Calculated properties

## AgTlGeF6 in P312, -4.5% biaxial strain in the (0001) plane, other dimensions held
DFT (r2SCAN) results
mean in-plane stress, positive in tension: -5.791 GPa